Simulation summary

Task: estimate the DFT (r2SCAN) result for O6Sn2Ti (P42/mnm) (gap: HSE06, wavelength: 589, thickness: 500).
Answer: computed E_P at the smallest direct gap 0.00 eV